Calculated properties

## calcite-type scandium borate (R-3c, rhombohedral), N dopant on an O site (N_O), doped with 16.7% nitrogen
AM05 results
total magnetization of the cell: 1 Bohr magnetons
maximum local spin moment: 0.527 Bohr magnetons